DFT results

compound, space group, system, theory, remark, result
amorphous InGaZnO4, -, "In atom (with a share of the trapped electrons; neighbours O at 2.15, 2.18, 2.25 and 2.29 Å; nearest metal In at 2.82 Å; 4.57 Å from the defect) at interstitial H (charge -1; as a hydroxyl; nearest metals In at 2.5 Å, In at 2.5 Å, In at 2.6 Å, Zn at 2.9 Å and Ga at 3.1 Å)", HSE06 on r2SCAN geometries, "such values missed their lab check, which had only other elements; a learned potential made the glass; metals trap two of the electrons, and in HSE06 such forms are almost never as stable as charge +1; includes a lasting rearrangement of the glass", C_Q(¹¹⁵In) -185 MHz; η (EFG) 0.38
pristine m-WO3(001), -, "ordered monolayer of the thiol C18H38S (R-SH → RS* + H*, R = octadecyl, H* on a surface anion), areal density 3.69 nm⁻², 2-molecule supercell", r2SCAN+rVV10 on rev-vdW-DF2 geometries, "this kind of calculation missed its lab check; such changes were mostly too negative; protons moved, so the layer isn't quite the equation's product", Φ_coated − Φ_uncoated (step in E_vac at zero band bending) -1.86 eV
oxygen-vacancy–hydrogen complex near the amorphous SiO2/amorphous InGaZnO4 interface (model no. 2), -, "d_int = 3.2 Å (in a-InGaZnO4, from interface #1)", DFT (r2SCAN), one site in one model; a nearby site is lower; a lower state of another sort isn't counted; a lower structure may be missing; the passivant doesn't stay bonded at the defect; includes a wider rearrangement of the stack; an unsure charge correction; not checked against measurements, "energy released on binding a free H atom, with the Fermi level at the valence-band maximum of amorphous InGaZnO4 6.09 eV; H binding energy with E_F at midgap of a-InGaZnO4 (free-atom reference, positive = bound) 5.33 eV"
cubic Ta (elemental tantalum), Im-3m, Re replacing Ta at the peak of the γ-surface path for a 1/2[1-11] displacement on (110), DFT (r2SCAN), -, "Bader charge of Re at the site nearest the fault plane -1.54 e; distance between rhenium and its closest atom, for Re on the site nearest the fault plane 2.705 Å; Bader charge of Re far from the fault -1.56 e; distance between Re and its closest neighboring atom, far from the fault 2.791 Å; relaxation volume Ω_rel in the bulk-like region distant from the fault -4.2 Å³"
(111) surface of silicon with every outermost atom terminated by a single hydrogen atom, -, "etch step (*Si)GeCl3 + HCl(g) → *SiH + GeCl4(g) (HCl breaking the last Ge-Si back bond), supercell cross-section 1.15 nm²", RPBE//r2SCAN+rVV10, not checked against measurements, E_ads = E(surface + reactant) − E(surface) − E(reactant) 0.04 eV; reaction energy from separated reactants to separated products -0.32 eV; E(adsorbed products) − E(separated reactants) -0.15 eV; E_des of the gaseous product -0.17 eV
amorphous Si3N4 surface terminated with 4.3 NH2 and 4.3 NH per nm², -, "etch step (*N)3Si(OH) + H2O(g) → (*N)2Si(OH)2 + *NH (H2O breaking the Si-N back bond, with a neighbouring group of the surface as the proton's relay), site: Si, initial bonds: O 1.65 Å, N 1.74 Å, N 1.75 Å, N 1.77 Å, bond broken: 1.75 Å, cell area: 1.16 nm²", r2SCAN+rVV10, "its edge-sharing tetrahedra may be unusually reactive; one patch of a glass that a learned potential made; one site of one small amorphous model; the surface is metastable, as it has a lower form", product Si-O bond length (new bond) 1.64 Å; length of the new N-H bond in the product (shorter of two) 1.01 Å; length of the new N-H bond in the product (longer of two) 1.02 Å
the gas-phase reaction VOCl3 + H2O → VOCl2(OH) + HCl, -, -, transition-state theory on PBE0-D3(BJ), not checked against measurements; the barrier from the reactants' complex may be much higher, "log10(k′/s⁻¹), with k′ the pseudo-first-order rate constant at 100 Pa co-reactant and 200 °C -3.3; log10(k′/s⁻¹), with k′ the pseudo-first-order rate constant at 100 Pa co-reactant and 300 °C -2.2; log10(k′/s⁻¹), with k′ the pseudo-first-order rate constant at 100 Pa co-reactant and 400 °C -1.4"
GaN (gallium mononitride), -, "nearest-neighbor H_i–Zn_Ga pair, charge 0, C3v symmetry, local vibrational mode: the 3rd highest of 3, mostly of atoms other than the defect's H, in a phonon gap", HSE06 at r2SCAN's lattice, "its lab check passed, but had no case like this", ν_harm 504 cm-1